DFT results

The S–O complex (S_Ge–O_i) in α-Ge (at the measured lattice, charge 0, C1 symmetry, atom: the defect's O, with 2 Ge as neighbours) was studied in r2SCAN, where its Ge-O-Ge angle equals 131 deg.
An O atom (of a hydroxyl; neighbours Zn at 2.06 Å (which has 4 O), Zn at 2.07 Å (4 O), In at 2.24 Å (6 O); H at 0.969 Å; 0.97 Å from the defect) at interstitial H (charge -1; as a hydroxyl; nearest metals Zn at 2.6 Å, Zn at 2.7 Å, In at 2.7 Å, In at 2.9 Å and Zn at 3.4 Å) in InGaZnO4 in the amorphous phase was studied in LAK ΔSCF on r2SCAN geometries (remark: a learned potential made the glass; it may ionize in a larger cell; metals trap two of the electrons, and in HSE06 such forms are almost never as stable as charge +1; without the cell's charged background, about 0.2 eV higher per unit of positive charge), where its XPS chemical shift ΔEb of the O 1s level relative to its mean in the defect-free film equals 2.02 eV.
Within CCSD(T)//ωB97X-D3(BJ), the gas-phase proton-transfer reaction AlH(CH3)2 + HCl → Al(CH3)2Cl + H2 is found to have a 298 K reaction enthalpy of -160.5 kJ mol⁻¹.
gaseous RuHF4 was studied in PBE0-D3(BJ), where its d(Ru-H), centre to ligand equals 1.555 angstrom, its d(Ru-F), centre to ligand equals 1.831 angstrom, its intrinsic atomic orbital charge on the central Ru equals 1.78 e and its Bader partial charge on the Ru centre equals 2.09 e.
Si–H bond cleavage by water, assisted by aqueous HF, in SiH(SiH3)2-H (a cluster model of Si) (microsolvated by 3 extra waters, 1 mol/L etchant, direct reaction without forming an adduct, not the most favorable path found) was studied in ωB97M-V/SMD//B3LYP-D4 (remark: this method missed its lab check), where its activation free energy at 25 °C (largest rise from the reactants or any earlier minimum) equals 134.9 kJ mol⁻¹.
BN (space group F-43m) (in tension along [110], other stresses relaxed) was studied in r2SCAN, where its initial modulus of elasticity equals 925 GPa.
The reaction Si-O + H2O → Si-OH + H-O of one molecule with one Si-O bond in methylated silica glass (SiCOH) with three Si atoms per methyl group (simulation cell Si30C10O55H30) (single site picked for low TS energy, d(Si–O) = 1.62 Å, attacked Si coordination 4 O, leaving O coordination 2 Si, ∠Si–O–Si = 122°, results at the TS) was studied in r2SCAN+rVV10 (remark: the glass is a bond-switching model), where its imaginary wavenumber ν̃‡ with the spectator glass atoms fixed equals 923 cm-1, its Si···O separation of the attacked centre and the leaving atom equals 1.86 angstrom, its internuclear distance r between the attacked silicon and the oxygen of the attacking molecule equals 1.79 angstrom, its distance d(O–H) between the molecule's O and the H being transferred equals 1.17 angstrom and its distance between the leaving-group oxygen and the transferring hydrogen equals 1.25 angstrom.
Within RPBE, a single nickel atom adsorbed on the Al/Ni-terminated (110) face of NiAl in the CsCl structure (non-reconstructed surface) (remark: not checked against measurements) is found to have an effective formation energy for the stoichiometric composition of the bulk at 300 °C, relative to that bulk of 1.24 eV.